{"formula": "monoclinic HfO2", "sg": "P21/c", "case": "substitutional La on the Hf site next to substitutional Zr on the Hf site, M_tot = 2 μ_B at q = +1, M_tot = 1 μ_B at q = 0", "xc": "HSE", "remark": "such energies were too low in their lab check", "vertical emission energy if radiative (electron capture at charge +1) [eV]": 3.90}
{"formula": "Ni at the Σ17 (530)[001] symmetric tilt grain boundary in bcc Mo", "case": "one solute atom per 0.87 nm²", "xc": "r²SCAN", "remark": "this method missed its lab check", "segregation energy from a substitutional site in bulk Mo (negative if bound) (most stable site) [eV]": -1.28}
{"formula": "wurtzite AlN", "sg": "P63mc", "case": "substitutional Ga on the Al site next to substitutional Zr on the Al site, charge 0, spin 1/2, about Cs symmetry, nucleus: Ga with 4 N at 1.92 to 1.96 Å, part of the defect, 3.32 Å from the atom with the most spin", "xc": "DD-PBE0 on HSE06 geometries", "quadrupole coupling eQVzz/h of ⁶⁹Ga [MHz]": -8.65, "net spin on the atom (in its Voronoi cell) [electrons]": 0.015}
{"formula": "gas-phase dissociative ionization e⁻ + GaBr3(NHMe2) → GaBr2(NHMe2) + Br⁺ + 2 e⁻", "xc": "CCSD(T)//ωB97X-D3(BJ)", "remark": "not checked against measurements", "thermochemical threshold energy at 0 K [eV]": 15.60}
{"formula": "amorphous In-Ga-Zn oxide (In:Ga:Zn = 1:4:1)", "case": "O atom (bonded to 1 In, 2 Ga and 1 Zn at 1.97 to 2.23 Å), defect-free, quenched sample 3", "xc": "r2SCAN with semicore states", "remark": "such values missed their lab check; a learned potential made the glass", "quadrupole coupling C_Q of ¹⁷O [MHz]": 1.73}
{"formula": "(001)-oriented anatase TiO2 after surface hydroxylation (4.7 × 10¹⁴ terminal OH groups/cm²)", "case": "O atom (in C2H3O2; bonded to C; accepting 2 H bonds from O) of the adsorbed product of the step OH* + AcOH → OAc* + H2O, surface coverage 0.78 nm⁻²", "xc": "PBEsol ΔSCF on r2SCAN+rVV10 geometries", "remark": "not checked against measurements; the real surface's full reconstruction is left out; the product may have lower forms", "core-level O 1s binding-energy shift (relative to O bonded to C in gaseous AcOH) [eV]": -0.88}
{"formula": "the gas-phase dissociation SiH(NiPr2)⁺ → SiH + NiPr2⁺ (rearranged)", "xc": "ωB97M-V//ωB97X-D3(BJ)", "remark": "not checked against measurements", "dissociation energy at 0 K [eV]": 0.90}
{"formula": "amorphous oxide of Ga and Zn in the atomic ratio 1:1", "case": "O atom (bonded to 2 Ga and 1 Zn; to 1 Ga and 2 Zn without the defect; 2.34 Å from the defect) at an O vacancy (charge +2; the missing O was bonded to 2 Ga and 1 Zn; nearest metals Ga at 1.9 Å, Zn at 2.0 Å, Ga at 2.7 Å, Ga at 3.3 Å and Zn at 3.4 Å)", "xc": "LAK on r2SCAN geometries", "remark": "such values missed their lab check; a learned potential made the glass", "quadrupole coupling C_Q of ¹⁷O [MHz]": 4.52}
{"formula": "the reaction Hf(CH3O)(MeCp)2(CH3)* → Hf(CH3O)(MeCp)(CH3)* + (MeCp)* on Hf/N-terminated HfN(100)", "xc": "RPBE//rev-vdW-DF2", "remark": "only an estimate, as no saddle converged", "energy of the transition state relative to the gas-phase reactant [eV]": 0.54}
{"formula": "β-Si3N4", "case": "substitutional Hf on the Si site next to a Si-on-N antisite, most favourable atomic arrangement for each defect charge", "xc": "HSE", "remark": "the supercell may bias an open shell's anisotropy; not checked against measurements", "change in formation energy at a hydrostatic volume change of -1.5% (charge -2, Fermi level at the valence band top) [meV]": 343, "change in formation energy at a hydrostatic volume change of +1.5% (charge -2, Fermi level at the valence band top) [meV]": -349, "change in formation energy at -2% biaxial strain in the (001) plane (charge -2, Fermi level at the valence band top) [meV]": 713, "change in formation energy at +2% biaxial strain in the (001) plane (charge -2, Fermi level at the valence band top) [meV]": -810, "change in formation energy at -1% strain under uniaxial stress along [100] in the most favourable orientation (charge -2, Fermi level at the valence band top) [meV]": -40, "change in formation energy at +1% strain under uniaxial stress along [100] in the most favourable orientation (charge -2, Fermi level at the valence band top) [meV]": -201}
{"formula": "C", "sg": "Fd-3m", "case": "Al on C's site next to a vacancy of C, charge -2, spin 1/2, about C2h symmetry, nucleus: C with 4 C at 1.53 to 1.55 Å, 2.44 Å from the atom with the most spin, mean of 4 alike", "xc": "r2SCAN on HSE06 geometries", "net spin on the atom (in its Voronoi cell) [electrons]": 0.014}
{"formula": "alpha-Al2O3", "sg": "R-3c", "case": "substitutional C on the O site next to substitutional Mg on the Al site, defect charge 0, electron spin 1/2, point symmetry ~C1", "xc": "r2SCAN on HSE06 geometries", "net spin on all the Al atoms [electrons]": 0.06, "net spin on all the C atoms [electrons]": 0.70, "net spin on all the Mg atoms [electrons]": 0.03, "net spin on all the O atoms [electrons]": 0.21}
{"formula": "single Nb adatom on suspended graphene with a 555-777 divacancy (3 pentagons, 3 heptagons)", "xc": "r2SCAN+rVV10", "remark": "not checked against measurements", "barrier to pass through the sheet from where it lands [eV]": 3.21}
{"formula": "aqueous cleavage of the B-O bond of B(OH)F-OSi(OH)3 (a cluster model of borosilicate glass) by OH⁻ with N(CH3)4⁺", "case": "1 M pre-complexed etchant, +3 explicit H2O, associative route", "xc": "PBE0-D3(BJ)/SMD//B3LYP-D4", "remark": "this method missed its lab check; the change with temperature is unreliable", "log10 of the Eyring rate per bond in s⁻¹ (80 °C, 1 mol/L of preassociated etchant)": 4.1}
{"formula": "monoclinic ZrO2", "sg": "P21/c", "case": "N on O's site next to Y on Zr's site, charge +1, spin 1/2, on the O site with 3 Zr at a mean 2.09 Å, about C1 symmetry, nucleus: O with 1 N at 1.38 Å and 3 Zr at 2.29 to 2.32 Å, 1.38 Å from the atom with the most spin", "xc": "r2SCAN on HSE06 geometries", "remark": "in a test radical the isotropic part was over 25% off the all-electron value", "isotropic ¹⁷O hyperfine coupling a [MHz]": -24.3, "axial ¹⁷O hyperfine coupling b (A∥ = a + 2b) [MHz]": -22.8}
{"formula": "the reaction Al(CH3)* → Al* + CH3* on Al-terminated Al3Ta(110) precovered with 17.2 Al per nm²", "case": "1.4 nm² cell", "xc": "RPBE//rev-vdW-DF2", "remark": "the saddle has no imaginary mode on a rigid slab", "activation barrier from the adsorbed reactant [eV]": 1.00, "energy of the transition state less that on the clean surface, both relative to the gas [eV]": 0.17}
{"formula": "zinc-blende InP", "sg": "F-43m", "case": "substitutional O on the P site next to substitutional O on the P site, charge +1, spin 1/2, about Cs symmetry, nucleus: P with 4 In at 2.56 Å, 6.53 Å from the atom with the most spin, mean of 2 alike", "xc": "HSE", "remark": "this charge is never the stable one; the isotropic part lacks core polarization", "principal ³¹P hyperfine value (smallest in size) [MHz]": 14.8, "principal ³¹P hyperfine value (middle in size) [MHz]": 15.2, "principal ³¹P hyperfine value (largest in size) [MHz]": 26.8}
{"formula": "Mg GB diffusion in fcc Rh (along the Σ7 (321)[-111] symmetric tilt GB)", "xc": "r²SCAN", "remark": "this method missed its lab check", "activation energy including any defect formation (along [-111]) [eV]": 1.79, "activation energy including any defect formation (along [1-45]) [eV]": 2.13, "activation energy in the easiest direction minus the bulk's [eV]": -1.80, "activation energy in the easiest direction minus the bulk's, plus the segregation energy [eV]": -1.98}
{"formula": "an O vacancy near the interface of amorphous Al2O3 on β-Ga2O3(-201)", "case": "1.1 Å into the β-Ga2O3 from interface 1, at a site bonded to 3 Ga, Fermi level at the VBM of β-Ga2O3, against O2 molecules", "xc": "HSE", "remark": "one site in one model; not checked against measurements", "formation energy (charge +1) [eV]": 2.20, "formation energy (charge 0) [eV]": 4.19}
{"formula": "rock-salt MgO", "case": "substitutional B on the Mg site next to an O monovacancy, charge +2, spin 1/2, about Cs symmetry, nucleus: O with 6 Mg at 2.05 to 2.12 Å, 2.1 Å from the atom with the most spin, mean of 2 alike", "xc": "DD-PBE0 on HSE06 geometries", "isotropic ¹⁷O hyperfine coupling a [MHz]": -20.8, "axial ¹⁷O hyperfine coupling b (A∥ = a + 2b) [MHz]": -3.61, "quadrupole coupling eQVzz/h of ¹⁷O [MHz]": -0.43, "net spin on the atom (in its Voronoi cell) [electrons]": 0.024}
{"formula": "amorphous oxide of In and Zn in the atomic ratio 1:5", "case": "O atom (bonded to 4 Zn at 1.94 to 2.06 Å), defect-free, melt-quenched sample 5", "xc": "r2SCAN with semicore states", "remark": "such values missed their lab check; a learned potential made the glass", "quadrupole coupling C_Q of ¹⁷O [MHz]": -3.14}
{"formula": "the aqueous cleavage of the Zr-O bond of Zr(OH)3-OZr(OH)3 (a cluster model of ZrO2) by H3PO4", "case": "4 further explicit waters, etchant at 1 mol/L, a path on which the metal first binds the new group", "xc": "ωB97M-V/SMD//B3LYP-D4", "remark": "this method missed its lab check; a lower path may exist; the metal has fewer neighbors than in many solids, so may react far more easily than its film; the metal may hold too few waters; ωB97M-V's barriers on metals are below measured ones; forms with a further bridge, which can be much lower, were left out", "gas-phase electronic part of the Gibbs energy barrier at 25 °C [kJ/mol]": 153.5, "continuum solvation part of the Gibbs energy barrier at 25 °C [kJ/mol]": -100.7, "zero-point part of the Gibbs energy barrier at 25 °C [kJ/mol]": 2.9, "thermal enthalpy part of the Gibbs energy barrier at 25 °C [kJ/mol]": -3.1, "entropic (-TΔS) part of the Gibbs energy barrier at 25 °C [kJ/mol]": 6.4}
{"formula": "ligand substitution in water (C3H2O4²⁻ + [Ti(H2O)6]³⁺ ⇌ [Ti(C3H2O4)(H2O)4]⁺ + 2 H2O)", "case": "ligand, in any protonation state: malonate", "xc": "ωB97M-V/C-PCM//B3LYP-D4 with no outer waters", "remark": "the same calculation in ωB97M-V/SMD missed its lab check", "log10 of the binding constant at 25 °C": 37.4}
{"formula": "the reaction TaNI3* → TaI3* + N* on N-terminated ε-TaN(10-11)", "xc": "r2SCAN+rVV10//rev-vdW-DF2", "remark": "this method puts whole depositions too far uphill", "reaction energy (each species adsorbed separately) [eV]": 0.65}
{"formula": "Ir(111), with a quarter layer of O in fcc hollows (2×2)", "case": "surface Ir atom (bonded to 9 Ir, and to Br of the adsorbate; 1.2 Å below the adsorbate-free surface's top heavy atom; one of 2 alike) beside intact adsorbed TiBr4, coverage 0.98 per nm²", "xc": "r2SCAN+rVV10", "remark": "at best metastable, as a reacted form is lower; a bond of the surface opens", "shortest bond length Ir-Ir [Å]": 2.67, "longest bond length Ir-Ir [Å]": 2.76, "bond length Ir-Br (to the adsorbate) [Å]": 2.53}
{"formula": "interstitial H near the interface of HfO2 on Si(001)", "case": "0.1 Å into the amorphous HfO2 from interface 2, the lower (001) face of Si against HfO2, bonded to 2 Si at charge +1, bonded to 1 Si at charge -1, Fermi level at the VBM of Si, against H2 molecules", "xc": "HISS", "remark": "one site in one model; its rebonding leaves an atom further out short of a bond; not checked against measurements", "formation energy (charge 0) [eV]": 0.92}
{"formula": "β-Ga2O3", "case": "substitutional Ca on the Ga site next to substitutional Si on the Ga site, charge +1, spin 1/2, on the Ga site with 4 O at a mean 1.84 Å and the Ga site with 6 O at a mean 2.00 Å, about C1 symmetry, nucleus: Ca with 6 O at 2.18 to 2.32 Å, part of the defect, 2.32 Å from the atom with the most spin", "xc": "DD-PBE0 on HSE06 geometries", "quadrupole coupling eQVzz/h of ⁴³Ca [MHz]": -3.14, "net spin on the atom (in its Voronoi cell) [electrons]": -0.002}
{"formula": "TS(IrH(PF3)3 + H2O → IrH2(OH)(PF3)3, gas-phase oxidative addition)", "case": "singlet pathway", "xc": "ωB97X-D3(BJ)", "magnitude of the imaginary frequency [cm-1]": 1370, "total Hirshfeld charge on the first reactant's atoms [e]": 0.09}
{"formula": "Hf1 O4 Zr1", "sg": "P-1", "case": "interstitial Cr atom, chemically ordered alloy, elemental reservoirs (Δμ_i = 0 for all species)", "xc": "rev-vdW-DF2 with HSE06 band edges", "remark": "a lower state may be missing; not checked against measurements", "formation energy with Fermi level in mid gap [eV]": 1.62, "most stable charge with Fermi level in mid gap [e]": 2}
{"formula": "amorphous In-Ga oxide (In:Ga = 1:2)", "case": "O atom (bonded to 3 Ga at 1.87 to 2.02 Å), defect-free, quenched sample 6", "xc": "LAK on r2SCAN geometries", "remark": "such values missed their lab check; a learned potential made the glass", "quadrupole coupling C_Q of ¹⁷O [MHz]": 5.02}
{"formula": "diamond cubic Si", "sg": "Fd-3m", "case": "Au on Si's site next to Sb on Si's site, charge +1, spin 1/2, about Cs symmetry, nucleus: Si with 4 Si at 2.35 to 2.36 Å, 3.77 Å from the atom with the most spin, mean of 2 alike", "xc": "r2SCAN on HSE06 geometries", "remark": "the ground state is unsure", "net spin on the atom (in its Voronoi cell) [electrons]": 0.032}
{"formula": "3C-SiC", "sg": "F-43m", "case": "substitutional Mo on the C site, charge state +2, Mo relaxed off-center", "xc": "HSE06 (partly with r2SCAN force constants) + T-matrix", "remark": "not checked against measurements; the defect's scattering is probably a little low; a charged defect's resonance can depend on the cell's size; from a small supercell, whose images affect the defect strongly", "lowest resonant phonon-scattering frequency (sharp or broad, from the scattering phase shifts) [THz]": 3.6}